Formula	Space group	Theory	Result	measured
Ti3VMo	C2/m, No. 12	r2SCAN meta-GGA	mean atoms-in-molecules (AIM) charge on Ti 0.70 e; mean atoms-in-molecules (AIM) charge on V -0.31 e; mean atoms-in-molecules (AIM) charge on Mo -1.79 e	-
SrYAgTe3	P2_1/m, No. 11	r2SCAN+rVV10	Pugh's ductility index (B/G) 2.03; P-wave velocity VP 3.34 km s⁻¹; transverse wave speed cT 1.82 km s⁻¹; average elastic wave velocity vm 2.03 km s⁻¹; TD 192 K; κL,min 0.39 W/(m·K)	-
CdUF6	Fm-3m, No. 225	r2SCAN+U	theoretical direct band gap 2.05 eV; theoretical band gap with SOC 1.86 eV	-
LaMgGa2Al	I-4m2, No. 119	r2SCAN meta-GGA	elastic constant C11 126 GPa; elastic constant C12 38.4 GPa; elastic constant C13 45.7 GPa; elastic constant C33 108 GPa; elastic constant C44 46.4 GPa; elastic constant C66 54.8 GPa	-
Na6RuF12	P-1, No. 2	r2SCAN meta-GGA	m(Ru) 1.62 μ_B	-
(B2H4Br2)(H2)	P-1	r2SCAN+rVV10 shifted to the HSE06 gap	refractive index at 589 nm in a direction 23° from the a axis 1.56; n(589 nm) at 36° from c 1.59; real part of the refractive index at 589 nm with the electric field 52° off the b axis 1.81	-
Y6GeC2S3	C2/m, No. 12	r2SCAN meta-GGA	bulk modulus B 94 GPa	-
La2IrPt3Sb4	P-4m2, No. 115	r2SCAN meta-GGA	mass per unit volume 11.2 g cm⁻³	-
TaV6Ru5	Immm, No. 71	r2SCAN meta-GGA	formation enthalpy -0.30 eV/atom	-
InVF3	Pm-3m, No. 221	r2SCAN+U	Pugh's ductility index (B/G) 2.71; P-wave velocity VP 4.85 km s⁻¹; transverse wave speed cT 2.41 km s⁻¹; average elastic wave velocity vm 2.71 km s⁻¹; TD 329 K; κL,min 0.90 W/(m·K)	-
C12H4N2S2	P-1, No. 2	r2SCAN+rVV10	3p orbital population per S atom (occupied states) 3.6; normalized first moment of the occupied S 3p projected density of states about the VBM -4.47 eV	-
CaAs2O6	C2/c, No. 15	r2SCAN shifted to the HSE06 gap	RI (long-wavelength limit) 1.81; electronic part of the relative permittivity (εel) 3.28; 589 nm refractive index 1.83; long-wavelength birefringence 0.055; birefringence at 589 nm 0.057; Abbe number (νd) 51	CaAs2O6 (P-31m): refractive index = 1.635 (at 589 nm, greatest principal value)